We ran r2SCAN on the recoil ejection of Br from the surface of pristine Al(110) after an uptake of 8.9 Br atoms nm⁻² (kick along the outward normal to the Br atom, which has 1 Br-Al bond to the surface and is outermost, 0.90 nm² cell at 0 K) and found that its Br–Al distance (bond to the surface, before recoil) is 2.25 Å, its Bader effective charge of the struck bromine atom before momentum transfer is -0.75 e and its pre-recoil average Bader net charge of the aluminum atoms bonded to it is 2.27 e.